First-principles data

compound; space group; case; functional; magnetic moment [μB per atom]
(001) monoclinic Ga2NbV2 surface; C2/m, monoclinic; 4.8 Å thick layer; vdW-DF-C09; 0.77